DFT results

[PBE0-D3(BJ)] gas-phase reaction SnMe3(iBu) → SnHMe3 + Me2C=CH2: magnitude of the transition state's imaginary frequency = 813 cm-1, C-H distance in the transition state (breaking bond) = 1.806 Å, Sn-C distance in the transition state (breaking bond) = 2.447 Å, Sn-H distance in the transition state (forming bond) = 1.946 Å
[HSE06+rVV10 on r²SCAN+rVV10 geometries] one W atom on free-standing pristine monolayer InSe (remark: the same calculation in r2SCAN+rVV10 missed its lab check): binding energy (at its deepest site, against the free atom, positive if bound) = 3.74 eV, energy relative to the free atom (at the transition state for passing through) = -1.11 eV
[binary-encounter-Bethe (BEB) theory on Hartree-Fock orbitals with an ωB97M-V threshold] gaseous MoBr(CO), name: bromo(carbonyl)molybdenum (remark: not checked against measurements; Hartree-Fock's electronic state may differ from DFT's): peak total electron-impact ionization cross section = 11.9 Å², electron energy at the peak of the ionization cross section = 69 eV
[LAK on r²SCAN geometries] a-InGaZnO4 cooled at a rate of 3 × 10¹² K/s, Ga atom (with a share of the trapped electrons; neighbours O at 1.84, 1.89 and 1.99 Å; nearest metal In at 2.81 Å; 1.64 Å from the defect) at an O vacancy (charge 0; the missing O was bonded to 2 In and 1 Ga; nearest metals Ga at 1.6 Å, In at 1.8 Å, In at 2.4 Å, Ga at 3.3 Å and Zn at 3.4 Å) (remark: such values missed their lab check; a learned potential made the glass): quadrupole coupling C_Q of ⁷¹Ga = 18.7 MHz, field-gradient asymmetry η = 0.65
[PBEsol ΔSCF on r²SCAN+rVV10 geometries] H–Si(110) (one Si–H bond per top-layer atom), C atom (in CHF2; bonded to H and 2 F, and to Si of the surface) of reacted CF2 (turned into CHF2 (with H from the slab, on Si)), surface concentration Γ = 0.80 nm⁻² (remark: other products may be lower): core-level C 1s binding energy (from the vacuum level of the adsorbate-free surface, calibrated to one measured line) = 292.83 eV
[optB88-vdW//rev-vdW-DF2] reaction Co(iPr-dad)2(g) + SiCl4(g) → CoSi(s) + 4 CH3CHCH2(g) + 4 HCN(g) + 4 HCl(g), iPr-dad: 1,4-diisopropyl-1,4-diazabutadiene (remark: this method missed its lab check, putting depositions too far uphill): electronic reaction energy = 10.07 eV, reaction free energy with each gas at 1 bar (200 °C) = 1.16 eV, reaction free energy with each gas at 1 bar (300 °C) = -0.48 eV, reaction free energy with each gas at 1 bar (400 °C) = -2.11 eV
[DD-RSH-CAM] CuAu-ordered GaAlAs2 in #115, Pt incorporated on the Ga sublattice, ordered phase of the alloy (remark: a charge may not be stable): highest stable charge = 2 e
[r²SCAN+rVV10 with HSE06 band edges] zinc-blende InP in F-43m, Ru on In's site (remark: a charge may not be stable): lowest stable charge = -1 e
[r²SCAN+rVV10//rev-vdW-DF2] Si_ad on Mo(110) (remark: the same calculation in rev-vdW-DF2 missed its lab check): formation energy (against SiH4(g) and H2(g)) = -1.19 eV
[r²SCAN+rVV10] wurtzite AlN alloyed with In at 50% of the cation sites, fully relaxed Al24In24N48 supercell, one special quasi-random structure (remark: not checked against measurements): lattice constant a = 3.315 Å, lattice constant c = 5.339 Å
[B3LYP-D4/C-PCM] second transition state in the aqueous cleavage of the Si-O bond of Si(CH3)(OH)2-OSiH3 (a cluster model of a low-k organosilicate) by H3PO4 with H3O⁺, 3 further explicit waters, etchant at 1 mol/L, its parts already together, associative path; at this point: Si-O breaks and H transfer: Si-O distance (bond to the leaving group) = 1.925 Å, magnitude of the imaginary frequency = 624 cm-1
[DFT-r2SCAN] alpha-quartz SiO2 in P3221, F on O's site next to a vacancy of Si, charge -2, C1 symmetry, local vibrational mode: the only one, mainly a stretch of Si-F, in a phonon gap (remark: its lab check passed, but had no case like this): isotope shift of the harmonic wavenumber (³⁰Si in place of ²⁸Si at a Si 1.57 Å from the defect's F) = -13.4 cm-1